DFT results

ScRu2Si (space group P4/mmm) by r²SCAN -> ε2 at 3 eV excluding the intraband (Drude) term 14, ε2 at 5 eV excluding the intraband (Drude) term 17